DFT-r2SCAN run on monoclinic HfO₂ [P2₁/c, monoclinic], sodium substituting for hafnium (Na_Hf), overall spin moment 1 μB when the defect charge is -2, 0 μB when it is -3 (remark: one charge is never the lowest (negative U); from an extrapolated curve; such barriers missed their lab check, and real ones can be far lower) finished: Marcus activation energy for electron capture by the defect in charge state -2 = 1.53 eV
DFT-r2SCAN run on Si, substitutional silver (Ag_Si), overall spin moment 1 μB when the defect charge is 0, 2 μB when it is -1 (remark: the spin is unsure; other motions may carry the capture; such barriers missed their lab check, and real ones can be far lower) finished: activation barrier for capture of a hole at charge -1, Marcus model = 0.80 eV